DFT results

PBE run on Al2 As1 P1 (R3m), (112̄0) face, 7.9 Å thick film finished: calculated bandgap = 1.3 eV